DFT results

formula & system & theory & remark & atomic binding energy to the surface, referenced to the atom in vacuum (positive if bound) [eV] \\
\hline
In₁ on bare wurtzite ZnO(10-10) & unreacted with the surface & PBEsol & the same calculation in r2SCAN+rVV10 missed its lab check & 2.46 \\
single Mn adatom on α-cristobalite SiO2(101) with 2.4 OSiMe3 and 2.4 OH per nm² & unreacted with the surface & HSE06+D3(BJ)//r2SCAN+rVV10 & the same calculation in r2SCAN+rVV10 missed its lab check; an atom lies within the surface & 0.51 \\
Pd adatom on Rh(111) & unreacted with the surface & PBEsol & the same calculation in r2SCAN+rVV10 missed its lab check & 3.72 \\
isolated In adatom on a 1T-SnS$_2$ monolayer & unreacted with the surface & PBEsol & the same calculation in r2SCAN+rVV10 missed its lab check & 2.57 \\
single In adatom on β-Si3N4(10-10) with 4.5 NH2 and 4.5 NH per nm² & unreacted with the surface & r2SCAN+rVV10 & this method missed its lab check & 0.88 \\
a single Ta adatom on monolayer MoTe2 & unreacted with the surface & HSE06+D3(BJ)//r2SCAN+rVV10 & the same calculation in r2SCAN+rVV10 missed its lab check; rests on an intact structure that is metastable against reacting with the surface & 2.53 \\
individual titanium atom adsorbed on Si(111) whose outermost atoms are each terminated by one hydrogen atom & including any reaction with the surface & PBEsol & the same calculation in r2SCAN+rVV10 missed its lab check; it reacts with the surface, and a lower structure may well be missing & 4.08 \\
single Mn adatom on bare C54-TiSi2(001) & unreacted with the surface & RPBE & the same calculation in r2SCAN+rVV10 missed its lab check; rests on an intact structure that is metastable against reacting with the surface; the thin slab distorts; the surface is metastable, as it has a lower form & 2.16 \\
a single W adatom on Mo(110), with half a layer of O in threefold hollows (2×1) & including any reaction with the surface & r2SCAN+rVV10 & this method missed its lab check; it reacts with the surface, and a lower structure may well be missing & 5.80 \\
a single Rh adatom on hydroxylated monoclinic HfO2(-111), with 2.3 terminal OH and 2.3 bridging OH per nm² & unreacted with the surface & rev-vdW-DF2 & the same calculation in r2SCAN+rVV10 missed its lab check; may include a change of the surface itself & 3.05 \\